Computed values

Calculations on C1 In1 Sc1 Ta1 (space group P63mc, no. 186) (-0.8% biaxial strain in the (0001) plane) with GGA-PBEsol yield a cell parameter a of 3.181 Å, a c lattice constant of 14.67 Å, a calculated density of 9.117 g cm⁻³, an average nearest-neighbor distance ⟨d_NN⟩ of 2.397 Å, a shortest C–X distance (X in the first shell) of 2.156 Å and a longest center-to-vertex distance in the C coordination polyhedron of 2.240 Å. With r²SCAN, we obtain for Pb2NbZrO6 (space group Fm-3m) a formation energy per atom of -2.40 eV atom⁻¹. Calculations on ordered Sn0.5Si0.5O2 (space group Cmmm, no. 65) (+1.8% shear strain between [100] and [001]) with GGA-PBEsol yield an energy relative to the unstrained structure of 2.090 meV per atom and a shear stress σ_s of 3.651 GPa. Calculations on ordered W0.5Mo0.5Zn6 (space group R-3m, no. 166) (-3% biaxial strain in the (0001) plane) with GGA-PBEsol yield a net spin moment of 0.00 μ_B/atom. With GGA-PBE, we obtain for Na5AuO2S (space group P4/mmm) (-2.4% biaxial strain in the (001) plane) a calculated direct band gap of 2.267 eV. Calculations on Ir1 Li2 Zn1 (space group F-43m, no. 216) with GGA-PBEsol yield a bulk modulus of 95 GPa. With r²SCAN, we obtain for high tridymite (SiO2) (-0.8% biaxial strain in the (10-10) plane) a c lattice constant of 8.473 Å, a calculated density of 1.984 g cm⁻³, an average nearest-neighbor distance ⟨d_NN⟩ of 1.597 Å, a shortest O–X distance (X in the first shell) of 1.595 Å, a longest center-to-vertex distance in the O coordination polyhedron of 1.602 Å and a relative change in the (10-10) interplanar spacing of 0.770 %. As measured, unstrained SiO2 (high tridymite, P63/mmc) has a density of 2.2 g/cm³ (given as specific gravity). As measured, unstrained SiO2 (α-tridymite, P63/mmc) has a = 5.01, c = 8.18 Å (hexagonal cell). Calculations on ordered W0.8Mo0.2C (space group Cm, no. 8) with DFT-LDA (remark: doubtful: it includes the strain energy of another functional's geometry) yield a formation energy per atom of -0.23 eV atom⁻¹. Calculations on F7 Ge1 Tl3 (space group P4/mbm, no. 127) (+0.8% biaxial strain in the (001) plane) with GGA-PBEsol yield a calculated VBM–CBM gap of 3.41 eV. Calculations on SrMnZnF6 (space group P-31c) with r²SCAN yield a maximum local spin moment of 4.620 Bohr magnetons. With GGA-PBEsol, we obtain for Au1 Co4 Ga1 S8 (space group F-43m, no. 216) (at 4 GPa) a calculated VBM–CBM gap of 0.48 eV. With mBJ, we obtain for Al1 O6 Sc3 (space group R3, no. 146) (remark: doubtful) an electron effective mass of 3.04 m_e. With LAK, we obtain for ordered W0.5Mo0.5N (space group Pmc21, no. 26) (-1.5% biaxial strain in the (100) plane) a calculated VBM–CBM gap of 0.00 eV. Calculations on Au1 Zn2 (space group I4/mmm, no. 139) (+2.25% uniaxial strain along [110]) with revPBE yield a calculated VBM–CBM gap of 0.00 eV. Calculations on Co1 Pd1 (space group Pmm2, no. 25) (spins alternating (010) planes) with SCAN yield an electronic density of states near the Fermi level (within about 0.2 eV) of 0.917 states/eV per atom, a degree of spin polarisation around E_F of 2.41 % and a maximum local spin moment of 2.194 Bohr magnetons. As measured, Co1 Pd1 (phase not stated) has an ordered moment of 1.97 μB (for Co, neutron diffraction). With LDA+SOC, we obtain for Mo2 W1 (space group P-3m1, no. 164) (-0.5% biaxial strain in the (0001) plane) an electronic density of states near the Fermi level (within about 0.2 eV) of 0.574 states/eV per atom and an average Fermi velocity of 7.329 10⁵ m/s. With DFT-LDA, we obtain for In1 La1 O3 (space group P3m1, no. 156) (remark: doubtful) a m_h* (harmonic average over directions) of 1.691 m_e. With GGA-PBEsol, we obtain for zinc blende BAs a cell parameter a of 4.778 Å, a calculated density of 5.222 g cm⁻³, an average nearest-neighbor distance ⟨d_NN⟩ of 2.069 Å, a shortest As–X distance (X in the first shell) of 2.069 Å and a longest center-to-vertex distance in the As coordination polyhedron of 2.069 Å. Measurements on it find a = 4.777 Å (cubic, 298 K) and a density of 5.22 g/cm³. Calculations on ordered Sc0.5Ga0.5N (space group P4/mmm, no. 123) (on the lattice of ScAlN2) with GGA-PBE yield an elastic constant C44 of 160.7 GPa. Calculations on ordered Hf0.6Ti0.4O2 (space group I4/mmm, no. 139) (on the lattice of Hf3Zr2O10) with GGA-PBEsol (remark: doubtful) yield an electron effective mass of 1.33 m_e. Calculations on As2 In4 N1 P1 (space group Cm, no. 8) (+0.8% biaxial strain in the (001) plane) with GGA-PBEsol yield a V/N of 24.0 Å3/atom. With GGA-PBE, we obtain for Co1 Fe1 Ni2 (space group Pmm2, no. 25) (-1% uniaxial strain along [001]) a cell parameter a of 2.499 Å, a b-axis lattice constant of 3.543 Å, a c lattice constant of 5.026 Å, a calculated density of 8.664 g cm⁻³, an average nearest-neighbor distance ⟨d_NN⟩ of 2.475 Å and a shortest Ni–X distance (X in the first shell) of 2.462 Å. Calculations on In1 O3 Ti1 (space group Pm-3m, no. 221) (on the lattice of LaTiO3) with r²SCAN yield an electronic density of states near the Fermi level (within about 0.2 eV) of 0.277 states/eV per atom. Calculations on Al1 As1 In2 P2 (space group P3m1, no. 156) (on the lattice of Ga2AlP2As) with GGA-PBE yield a calculated VBM–CBM gap of 0.78 eV. Calculations on chalcopyrite CuGaSe2 (space group I-42d) (+0.5% uniaxial strain along [110]) with HSEsol yield a calculated VBM–CBM gap of 1.25 eV. Measurements on unstrained CuGaSe2 (chalcopyrite, I-42d) find a band gap of 1.68 eV (300 K). Calculations on Al2 Ba1 O6 Zr1 (space group I-42m, no. 121) with GGA-PBE yield a calculated direct band gap of 3.006 eV. Calculations on cubic CaZrO3 (space group Pm-3m, no. 221) (at 1.5 GPa) with GGA-PBEsol yield an electron effective mass of 0.50 m_e. With r²SCAN, we obtain for Cd7SSe3Te3 (space group Cm) a calculated density of 6.791 g cm⁻³, an average nearest-neighbor distance ⟨d_NN⟩ of 2.772 Å, a cell parameter a of 13.09 Å, a b-axis lattice constant of 5.860 Å, a c lattice constant of 9.264 Å and a ∠(a, c) of the conventional cell of 97.99 °. Calculations on O7 Pb3 Zr2 (space group I4/mmm, no. 139) with GGA-PBEsol (remark: doubtful: it includes the strain energy of another functional's geometry) yield a formation energy per atom of -2.27 eV atom⁻¹. Calculations on Mo1 N2 Ru1 (space group Cmc21, no. 36) (+1% biaxial strain in the (001) plane) with GGA-PBE yield a longest center-to-vertex distance in the Mo coordination polyhedron of 2.291 Å and a relative change in the (001) interplanar spacing of -1.112 %. Calculations on Au2 Ba1 O4 Pb1 (space group C2/m, no. 12) with GGA-PBE yield a cell parameter a of 12.43 Å, a b-axis lattice constant of 3.806 Å, a c lattice constant of 6.951 Å, a calculated density of 8.236 g cm⁻³, an average nearest-neighbor distance ⟨d_NN⟩ of 2.105 Å and a ∠(a, c) of the conventional cell of 100.2 °. With DFT-LDA, we obtain for N1 Zr1 (space group P63/mmc, no. 194) (-0.75% uniaxial strain along [11-20]) an electronic density of states near the Fermi level (within about 0.2 eV) of 0.260 states/eV per atom, an energy relative to the unstrained structure of 0.988 meV per atom and an applied uniaxial stress (σ > 0 for tension) of -3.445 GPa.